NbCo₂Cu (Immm) / vdW-DF3-opt1 / volume: 12.1 Å³ per atom
CaIn₂SnO₆ (R3), at p = 9 GPa / HSE / lattice constant a: 5.447 Å / c-axis lattice parameter: 14.38 Å / crystal density: 6.533 g cm⁻³ / average nearest-neighbor distance ⟨d_NN⟩: 2.075 Å / shortest center-to-vertex distance in the Ca coordination polyhedron: 2.211 Å / longest Ca–X distance (X = first-shell neighbor): 2.391 Å